Simulation summary

We ran PBEsol+D3 on lead substituting for gallium (site 2 of 2) in CaGa4O7 [No. 15] (1 in 8) and found that its computed largest eigenvalue gap in the neighborhood of the Fermi level is 1.428 eV and its computed ε(lowest unoccupied) − ε(highest occupied) is 0.000 eV.
When Al substituting for Ag in chalcopyrite AgGaS2 [I-42d] (1 in 8) is calculated with HSE06, the computed largest eigenvalue gap in the neighborhood of the Fermi level is 1.679 eV and the computed ε(lowest unoccupied) − ε(highest occupied) is 0.000 eV. As measured, undoped AgGaS2 (I-42d) has a band gap of 2.56 eV.
We ran rVV10 on a neutral selenium-site vacancy (site 3 of 3) in Mo2SSe3 [No. 25] (48-atom cell) and found that its computed largest eigenvalue gap in the neighborhood of the Fermi level is 0.619 eV and its computed ε(lowest unoccupied) − ε(highest occupied) is 0.619 eV.
We ran HSEsol on Se substituting for Br in YHBrI [P63mc] (1 in 8) (remark: doubtful) and found that its computed largest eigenvalue gap in the neighborhood of the Fermi level is 3.174 eV, its total magnetization of the cell is 0.996 μ_B and its max. atomic spin moment m_s is 0.401 μ_B.